Calculated properties

- Ru(cymene)(chd) adsorbed on Ru(0001), chd: 1,3-cyclohexadiene, cymene: p-cymene: rev-vdW-DF2 shortest bond from adsorbate C to surface Ru 2.24 Å, shortest bond from adsorbate H to surface Ru 1.92 Å, longest Ru-C bond length within the adsorbate 2.32 Å, longest C-C bond length within the adsorbate 1.54 Å, C-H bond length within the adsorbate 1.15 Å